First-principles data

Crystal; Symmetry; Theory; Theoretical E_gap [eV]
monoclinic TlGeIBr2; Cm; HSE06 hybrid DFT; 1.08